Computed values

1. Tl₃NbS₂Se₂ (Fmm2, orthorhombic): DFT (PBEsol) longest distance from Tl to its first shell of neighbours 3.930 Å
2. TlGaPAs (Pmm2, orthorhombic), (001)-plane biaxial strain: -0.75%: DFT (PBEsol) longest distance from Tl to its first shell of neighbours 2.647 Å, strain normal to the (001) plane 0.762 %
3. TlGaSeTe (Fmmm, orthorhombic), -2% uniaxial strain parallel to [100]: DFT (PBE) longest distance from Tl to its first shell of neighbours 3.583 Å, mean transverse strain 0.504 %
4. thallium vanadium niobium oxide (Tl₆VNbO₈) (Amm2, orthorhombic), (001)-plane biaxial strain: +0.8%: DFT (PBE) longest distance from Tl to its first shell of neighbours 2.926 Å, strain normal to the (001) plane -1.184 %